First-principles data

crystal; system; method; remark; result
pair of neutral Sc and La atoms in vacuum; lowest electronic state found, unrestricted calculation; scalar-relativistic PBE0; unlike r2SCAN's; "difference between the numbers of majority- and minority-spin electrons at 1.8 Å 0.00; difference between the numbers of majority- and minority-spin electrons at 2.4 Å 0.00"
pair of neutral Pd and Ba atoms in vacuum; lowest electronic state found, unrestricted calculation; scalar-relativistic r2SCAN; -; "difference between the numbers of majority- and minority-spin electrons at 1.5 Å 0.00; difference between the numbers of majority- and minority-spin electrons at 1.6 Å 0.00; difference between the numbers of majority- and minority-spin electrons at 1.8 Å 0.00; difference between the numbers of majority- and minority-spin electrons at 2 Å 0.00; difference between the numbers of majority- and minority-spin electrons at 2.2 Å 0.00"
pair of neutral O and Na atoms in vacuum; lowest electronic state found, unrestricted calculation; scalar-relativistic r2SCAN; -; "difference between the numbers of majority- and minority-spin electrons at 0.8 Å 1; difference between the numbers of majority- and minority-spin electrons at 0.9 Å 1; difference between the numbers of majority- and minority-spin electrons at 1 Å 1; difference between the numbers of majority- and minority-spin electrons at 1.1 Å 1; difference between the numbers of majority- and minority-spin electrons at 1.2 Å 1; difference between the numbers of majority- and minority-spin electrons at 1.3 Å 1"
pair of neutral Cl and Ba atoms in vacuum; lowest electronic state found, unrestricted calculation; scalar-relativistic ωB97M-V; unlike r2SCAN's; "difference between the numbers of majority- and minority-spin electrons at 1.1 Å 1; difference between the numbers of majority- and minority-spin electrons at 1.3 Å 1"
pair of neutral Zn and Rh atoms in vacuum; lowest electronic state found, unrestricted calculation; scalar-relativistic PBE0; unlike r2SCAN's; "difference between the numbers of majority- and minority-spin electrons at 0.35 Å 1; difference between the numbers of majority- and minority-spin electrons at 0.45 Å 1"
an isolated pair of neutral Tl and Pb atoms; lowest electronic state found, spin-unrestricted; scalar-relativistic LDA; unlike r2SCAN's; difference between the numbers of majority- and minority-spin electrons at 2.2 Å 1
pair of neutral Mg and Kr atoms in vacuum; lowest electronic state found, unrestricted calculation; scalar-relativistic CCSD(T); unlike r2SCAN's; "difference between the numbers of majority- and minority-spin electrons at 0.3 Å 2; difference between the numbers of majority- and minority-spin electrons at 0.35 Å 2; difference between the numbers of majority- and minority-spin electrons at 0.4 Å 2; difference between the numbers of majority- and minority-spin electrons at 0.45 Å 2; difference between the numbers of majority- and minority-spin electrons at 0.5 Å 2; difference between the numbers of majority- and minority-spin electrons at 0.6 Å 2"
an isolated pair of neutral Al and Ba atoms; lowest electronic state found, spin-unrestricted; scalar-relativistic r2SCAN; -; "difference between the numbers of majority- and minority-spin electrons at 2 Å 1; difference between the numbers of majority- and minority-spin electrons at 2.2 Å 1; difference between the numbers of majority- and minority-spin electrons at 2.4 Å 3; difference between the numbers of majority- and minority-spin electrons at 2.6 Å 3"
an isolated pair of neutral O and Y atoms; lowest electronic state found, spin-unrestricted; scalar-relativistic r2SCAN; -; "difference between the numbers of majority- and minority-spin electrons at 1 Å 1; difference between the numbers of majority- and minority-spin electrons at 1.1 Å 1; difference between the numbers of majority- and minority-spin electrons at 1.2 Å 1; difference between the numbers of majority- and minority-spin electrons at 1.3 Å 1; difference between the numbers of majority- and minority-spin electrons at 1.4 Å 1; difference between the numbers of majority- and minority-spin electrons at 1.5 Å 1"
an isolated pair of neutral As and Zr atoms; lowest electronic state found, spin-unrestricted; scalar-relativistic r2SCAN; -; "difference between the numbers of majority- and minority-spin electrons at 0.3 Å 1; difference between the numbers of majority- and minority-spin electrons at 0.35 Å 1; difference between the numbers of majority- and minority-spin electrons at 0.4 Å 1; difference between the numbers of majority- and minority-spin electrons at 0.45 Å 1; difference between the numbers of majority- and minority-spin electrons at 0.5 Å 1; difference between the numbers of majority- and minority-spin electrons at 0.6 Å 1"
pair of neutral Tc and Sn atoms in vacuum; lowest electronic state found, unrestricted calculation; scalar-relativistic r2SCAN; -; "difference between the numbers of majority- and minority-spin electrons at 0.35 Å 3; difference between the numbers of majority- and minority-spin electrons at 0.4 Å 1; difference between the numbers of majority- and minority-spin electrons at 0.5 Å 7; difference between the numbers of majority- and minority-spin electrons at 0.6 Å 1; difference between the numbers of majority- and minority-spin electrons at 0.7 Å 1; difference between the numbers of majority- and minority-spin electrons at 0.8 Å 1"
an isolated pair of neutral Al and Re atoms; lowest electronic state found, spin-unrestricted; scalar-relativistic r2SCAN; spin-contaminated, so the true ground state's may differ; "difference between the numbers of majority- and minority-spin electrons at 0.7 Å 0.00; difference between the numbers of majority- and minority-spin electrons at 0.8 Å 0.00; difference between the numbers of majority- and minority-spin electrons at 2.2 Å 4"